Calculated properties

r2SCAN+D3(BJ) predicts that the (112̄0) facet of KMgSbCl₆ [P312, No. 149] (t_film = 13.4 Å) has an electron affinity of 3.40 eV.
PBEsol+D3(BJ) gives the (110) surface of MgZnTe2 [I-42d] (20.0 Å film) an electron affinity of 3.65 eV.
TASK predicts that the (001) facet of K₂CdSnS₄ (potassium cadmium tin sulfide) [I4̄2m, No. 121] (t_film = 13.4 Å) has an electron affinity of 4.79 eV.
HSE06 gives the (100) facet of MgAg₂SiS₄ [I4̄2m, No. 121] (t_film = 5.5 Å) an electron affinity of 3.04 eV.
HSE06 gives a film with its surfaces parallel to the (112̄0) planes of PbTe (lead monotelluride) (~11 Å thick, outermost Pb replaced by Hg) an electron affinity of 4.45 eV.
r2SCAN gives the (100) facet of KCuO₂ (potassium cuprate(III)) [Cmcm, No. 63] (t_film = 11.2 Å) an electron affinity of 3.39 eV.
TASK predicts that the (100) facet of CaWO₄ (calcium wolframate) [I4₁/amd, No. 141] (t_film = 11.0 Å) has an electron affinity of 2.36 eV.
PBEsol gives the (110) facet of InAlAsSb [Pmn2₁, No. 31] (t_film = 15.0 Å) an electron affinity of 4.03 eV.
r2SCAN+rVV10 gives a freestanding sheet of HfZrS₄ (hafnium zirconium sulfide) [C2/m, No. 12] (1-layer slab) an electron affinity of 5.22 eV.
BEEF-vdW predicts that the (010) facet of CaBi₂O₄ (calcium bismuth oxide) [Fdd2, No. 43] (t_film = 8.9 Å) has an electron affinity of 2.74 eV.
HSE06 gives the (010) facet of Ba₂Se₃ (barium selenide) [Cmc2₁, No. 36] (t_film = 17.6 Å) an electron affinity of 2.28 eV.
PBEsol predicts that the (101) facet of AgTaO₃ (silver tantalate) [P4/mbm, No. 127] (t_film = 6.4 Å) has an electron affinity of 4.26 eV.
LDA predicts that the (112̄0) facet of RbCdIrCl₆ (rubidium cadmium iridium chloride) [P312, No. 149] (t_film = 6.5 Å) has an electron affinity of 5.55 eV.
SCAN+rVV10 gives a freestanding sheet of Pt₄S₂Se₃Te₃ (remark: doubtful) an electron affinity of 4.11 eV.
r2SCAN+D3(BJ) predicts that a freestanding sheet of In₂TeSe [P3̄m1, No. 164] (2 layers thick) has an electron affinity of 4.48 eV.
HSE06 gives the (101) facet of Tl₂SeI₄ [I4/mmm, No. 139] (t_film = 17.6 Å) an electron affinity of 3.66 eV.